Computed values

Compound; Space group; Case; experiment; Method; Remark; Result
tetragonal SnCO4; I-4, no. 82; -; -; GGA-PBE; doubtful; hole effective mass (harmonic mean over directions) 3.255 m_0
orthorhombic K3TaNb2O9; Amm2, no. 38; biaxially strained by +1.5% in the (100) plane; -; r²SCAN; doubtful; hole effective mass (harmonic mean over directions) 1.648 m_0
rhombohedral InAl4N5; R-3m, no. 166; biaxially strained by -2.25% in the (0001) plane; -; GGA-PBEsol; -; "hole effective mass (harmonic mean over directions) 0.652 m_0; ΔE vs. the undeformed cell 19.27 meV per atom; mean in-plane stress σ∥ (positive = tensile) -15.44 GPa"
rhombohedral ScInGa2O6; R3, no. 146; biaxially strained by -1.5% in the (0001) plane; -; GGA-PBEsol; doubtful; hole effective mass (harmonic mean over directions) 2.049 m_0
tetragonal HgFI; P-4m2, no. 115; -; -; LDA; -; hole effective mass (harmonic mean over directions) 0.976 m_0
rhombohedral MgZn4S4Se; R3m, no. 160; biaxially strained by +0.75% in the (10-10) plane; -; GGA-PBEsol; -; "hole effective mass (harmonic mean over directions) 0.400 m_0; ΔE vs. the undeformed cell 0.731 meV per atom; mean in-plane stress σ∥ (positive = tensile) 0.888 GPa"
rock salt potassium bromide; Fm-3m, no. 225; under 2 GPa pressure; KBr (rock-salt, Fm-3m) at ambient pressure: melting point 742 °C; r²SCAN; -; "hole effective mass (harmonic mean over directions) 1.227 m_0; m.p. 1264 K"
vacancy-ordered double perovskite Cs2TeCl6; Fm-3m; +1% biaxial strain in the (001) plane; -; r²SCAN; doubtful; hole effective mass (harmonic mean over directions) 2.537 m_0
Mg2SnGeO6; R3; +1% uniaxial strain along [11-20]; -; revPBE+D3; doubtful; hole effective mass (harmonic mean over directions) 1.950 m_0
WMo2S6; -; 2D form; -; GGA-PBE; -; hole effective mass (harmonic mean over directions) 0.707 m_0
K2SnCl6; P21/c; +1.6% biaxial strain in the (010) plane; -; GGA-PBEsol; doubtful; hole effective mass (harmonic mean over directions) 2.920 m_0
trigonal Sr3PbTi2O9; P-3m1, no. 164; -; -; optB86b-vdW; -; hole effective mass (harmonic mean over directions) 1.117 m_0
YGaN2; R-3m; -; -; GGA-PBEsol; -; "hole effective mass (harmonic mean over directions) 0.673 m_0; Hill shear modulus 46.32 GPa; E_Hill 128.3 GPa; c11 319.8 GPa; c12 145.5 GPa"
GeSi6; R3m; +1% biaxial strain in the (0001) plane; -; TPSS; -; hole effective mass (harmonic mean over directions) 0.226 m_0
Y2InN3; P-3m1; -; -; LDA; doubtful; hole effective mass (harmonic mean over directions) 0.567 m_0
hexagonal tin(IV) oxide; P6222, no. 180; -; -; r²SCAN; doubtful; hole effective mass (harmonic mean over directions) 6.293 m_0
monoclinic GeSi9; Cm, no. 8; -1% strain applied along the [010] axis; -; LAK; -; hole effective mass (harmonic mean over directions) 0.227 m_0
In3GaSe4; P3m1; +0.5% uniaxial strain along [0001]; -; LDA; doubtful: the gap is so narrow that the bands may be inverted; hole effective mass (harmonic mean over directions) 0.103 m_0
monoclinic Hf2SnPtS8; P2/m, no. 10; -; -; revPBE; -; hole effective mass (harmonic mean over directions) 0.664 m_0
Sc3In2N5; R-3m; -; -; SCAN; -; hole effective mass (harmonic mean over directions) 0.417 m_0
orthorhombic Mg3B2Se6; Pnnm, no. 58; -; -; GGA-PBE; -; hole effective mass (harmonic mean over directions) 0.975 m_0
hexagonal BAlN2; P-6m2, no. 187; -; -; GGA-PBE; doubtful; hole effective mass (harmonic mean over directions) 1.238 m_0
rutile TiO2; P42/mnm; -2.4% uniaxial strain along [001], other dimensions held; unstrained TiO2 (anatase, I41/amd): hole mass 0.8 m_e; PBE+D3(BJ)-ATM; -; "hole effective mass (harmonic mean over directions) 4.395 m_0; ΔE vs. the undeformed cell 9.543 meV per atom; σ (uniaxial, tension positive) -12.46 GPa"
trigonal SnGe3O8; P3m1, no. 156; -; -; GGA-PBE; doubtful; hole effective mass (harmonic mean over directions) 2.671 m_0
La3ScAl2O9; P4/mmm; -; -; GGA-PBE; -; hole effective mass (harmonic mean over directions) 0.776 m_0
monoclinic Li4GeCO6; C2, no. 5; under 16 GPa pressure; -; GGA-PBEsol; -; hole effective mass (harmonic mean over directions) 1.536 m_0
rhombohedral YGaO3; R-3c, no. 167; -; -; WC; -; hole effective mass (harmonic mean over directions) 1.162 m_0
Ga5Al2PAs6; R3m; -; -; RPBE; -; hole effective mass (harmonic mean over directions) 0.161 m_0
HfZrTi2O8; Cmm2; -0.5% uniaxial strain along [100]; -; r²SCAN; -; "hole effective mass (harmonic mean over directions) 2.283 m_0; ΔE vs. the undeformed cell 0.363 meV per atom; σ (uniaxial, tension positive) -2.033 GPa"
tetragonal CaCu2O4; I41/a, no. 88; biaxially strained by -4.5% in the (001) plane; -; r²SCAN; doubtful; hole effective mass (harmonic mean over directions) 3.486 m_0
monoclinic HfSn3O8; C2/m, no. 12; +2.4% equibiaxial strain in (001), other strain components zero; -; GGA-PBEsol; -; "hole effective mass (harmonic mean over directions) 1.616 m_0; ΔE vs. the undeformed cell 18.87 meV per atom; mean in-plane stress σ∥ (positive = tensile) 10.15 GPa"
Pb2HfZrS6; Pmm2; -; -; LDA; -; hole effective mass (harmonic mean over directions) 0.669 m_0